DFT results

- Cu₉Sn₂Y (P4/mbm), (110) face: r²SCAN (remark: on the Cu2Sn side of (110), with the saddle 0.38 eV below the gas) r²SCAN barrier height Eb for dissociative chemisorption of gaseous CO₂ 0.00 eV
- FeNi₆Ti (P4/mmm), (201) face: r²SCAN (remark: on (201), with the saddle 1.06 eV below the gas) r²SCAN barrier height Eb for dissociative chemisorption of gaseous CO₂ 0.00 eV
- BiInTi₆ (Amm2), (001) face: r²SCAN (remark: on the Bi side of (001), with the saddle 2.84 eV below the gas) r²SCAN barrier height Eb for dissociative chemisorption of gaseous CO₂ 0.00 eV
- tricopper silicide (Cu₃Si) (P6₃/mmc), (0001) face: r²SCAN (remark: on (0001), C next to Cu, O to Si) r²SCAN barrier height Eb for dissociative chemisorption of gaseous CO₂ 1.156 eV
- Ga₅NiSc (P4/mmm), (112) face: r²SCAN (remark: on (112), C next to Ga, O to Sc) r²SCAN barrier height Eb for dissociative chemisorption of gaseous CO₂ 0.15 eV
- Pt3SnBi5 (P31m), (0001) surface: r²SCAN (remark: on the Sn side of (0001), C next to Bi, O to Bi and Sn) r²SCAN barrier height Eb for dissociative chemisorption of gaseous CO₂ 2.371 eV, dissociation barrier of adsorbed CO₂ (r2SCAN) 2.45 eV, CO₂ dissociation TS energy (r2SCAN) 2.37 eV
- MgPd₂Sn₂ (Pmmn), (001) face: r²SCAN (remark: on the MgSn side of (001), nearest to Mg) r²SCAN barrier height Eb for dissociative chemisorption of gaseous CO₂ 0.68 eV, dissociation barrier of adsorbed CO₂ (r2SCAN) 1.69 eV, CO₂ dissociation TS energy (r2SCAN) 0.68 eV, dissociative chemisorption energy of CO₂ with fragments on neighbouring sites at the r²SCAN level 0.32 eV
- ZrVN (P4/nmm), (001) surface: r²SCAN (remark: on (001), next to Zr) r²SCAN barrier height Eb for dissociative chemisorption of gaseous CO₂ 0.26 eV, dissociation barrier of adsorbed CO₂ (r2SCAN) 1.14 eV, CO₂ dissociation TS energy (r2SCAN) 0.26 eV, dissociative chemisorption energy of CO₂ with fragments on neighbouring sites at the r²SCAN level 0.12 eV
- Ge₄Ni₆Sc (P6̄m2), (202̄1) face: r²SCAN (remark: on the NiGe side of (20−21), with the saddle 1.08 eV below the gas) r²SCAN barrier height Eb for dissociative chemisorption of gaseous CO₂ 0.00 eV
- Cu₁₃Si₂ (P1̄), (031) face: r²SCAN (remark: on (031), C next to Cu, O to Cu and Si) r²SCAN barrier height Eb for dissociative chemisorption of gaseous CO₂ 0.786 eV, dissociative chemisorption energy of CO₂ with fragments on neighbouring sites at the r²SCAN level -0.13 eV